DFT results

## HCOO/Ir(111) adsorption system
rev-vdW-DF2 results
remark: this method missed its lab check
formation energy referenced to gas-phase H2O, CH4 and H2: 1.11 eV

## amorphous SiO2 with 4.1 OH per nm², etch step (*O)SiF3 + CF4(g) → *OCF3 + SiF4(g) (CF4 breaking the last Si-O back bond; once the site has reacted with 2 HF), at the Si that starts bonded to F at 1.56, F at 1.57, F at 1.57 and O at 1.60 Å, whose 1.60 Å bond breaks, 1.45 nm² cell
rev-vdW-DF2//r2SCAN+rVV10 results
remark: not checked against measurements; a better way to the gas may need less; one patch of a glass that a learned potential made; one site of one small amorphous model; the surface is metastable, as it has a lower form
E_des of the gaseous product: 0.20 eV